Calculated properties

Q: What does optB86b-vdW on r2SCAN geometries give for an Al-on-Ta substitution (Al_Ta) in ditantalum nitride (Ta2N) in P-31m, #162 (chemical potentials bounded by the elemental phases or spontaneous vacancy formation, competing compounds not considered) (remark: not checked against measurements)?
A: The solution energy (Ta-rich, Al from bulk Al) is 1.36 eV and the solution energy (N-rich, Al from bulk Al) is -0.18 eV.

Task: estimate the CCSD(T)//ωB97X-D3(BJ) result for the gas-phase dissociative ionization e⁻ + SeMe(SMe) → SeMe + SMe⁺ + 2 e⁻ (remark: not checked against measurements).
Answer: thermochemical threshold energy at 0 K 11.59 eV

Task: estimate the HSE06 result for a Br-on-O substitution (Br_O) in monoclinic hafnium oxide (O site surrounded by 3 Hf atoms averaging 2.08 Å away, m_tot(q = +5) = 0 μB, m_tot(q = +4) = 1 μB) (remark: it has rearranged away from the named sites; one charge is never the lowest (negative U); an unsure charge correction; the host also self-traps holes; such barriers missed their lab check, and real ones can be far lower).
Answer: classical capture barrier from the configuration-coordinate curves (hole capture at charge +4) 0.41 eV

Task: estimate the ωB97M-V//r2SCAN+rVV10 result for the reaction N-H* + HfCl4 → N-HfCl3* + HCl at a full inhibitor layer of trichloro(propyl)silane (bound by Si(nPr)Cl3 + H* → SiC3H7Cl2* + HCl; 2.6 per nm²) on amorphous Si3N4 with surface densities of 4.3 NH2 and 4.3 NH per nm² (1.16 nm² periodic slab model) (remark: not checked against measurements; an unconfirmed saddle; its edge-sharing tetrahedra may be unusually reactive; one patch of a glass that a learned potential made; the slab has a lower form).
Answer: transition-state energy (relative to the separated reactants) 1.31 eV, activation barrier (from the adsorbed state) 2.09 eV and shift of the transition-state energy by the inhibitor (inhibited less uninhibited surface, each at its best site) 2.64 eV

Q: What does r2SCAN give for an O atom (bonded to 4 In; 3.09 Å from the defect) at an O vacancy holding one H (charge +1; as H on metal; the missing O was bonded to 2 In and 2 Ga; nearest metals Ga at 2.0 Å, In at 2.1 Å, Ga at 2.3 Å, In at 2.7 Å and Ga at 3.3 Å) in amorphous In-Ga oxide (In:Ga = 3:1) (remark: not checked against measurements; a learned potential made the glass; without the cell's charged background, about 0.2 eV higher per unit of positive charge; with the core hole its sign may differ)?
A: The initial-state O 1s binding-energy shift (relative to its element's mean in the defect-free film) is 0.10 eV and the initial-state O 1s binding-energy shift (relative to the same atom without the defect) is 0.08 eV.

Task: estimate the PBEsol on HSE06 geometries result for a Fe-on-Ti substitution (Fe_Ti) in rutile titanium dioxide (charge -2, spin 2, about D2h symmetry, nucleus: Fe with 6 O at 2.04 to 2.10 Å, part of the defect and with the most spin).
Answer: net spin on the atom (in its Voronoi cell) 3.550 electrons

Q: What does r2SCAN+rVV10 give for a freestanding (001)-oriented antipolar Pbca Hf0.5Zr0.5O2 thin film with a thickness of 6 cation layers (indexing cell: 10.0 × 5.2 × 5.1 Å, cation order: alternating Hf/Zr planes, adsorbates: none) (remark: the same calculation in HSE06 missed its lab check; the k-mesh can miss a band edge)?
A: The ionisation energy (from the bulk band edge, mean of both faces) is 7.34 eV.

Q: What does ωB97X-D3(BJ) give for gaseous Co(tmeda)⁻ (triplet, in loosely held pieces, anion of: (tetramethylethylenediamine)cobalt)?
A: The Hirshfeld charge on the Co atom is -0.81 e and the Hirshfeld spin population on the Co atom is 2.01.